Simulation summary

At the RPA@r2SCAN level, cubic ordered Nb$_{3}$Te$_{0.5}$S$_{0.5}$ [Pm$\bar{3}$] (remark: doubtful: the cell and its end members may not have kept one structure) shows an energy of mixing from Nb3Te and Nb3S in the Pm-3n structure of 41.62 meV/atom.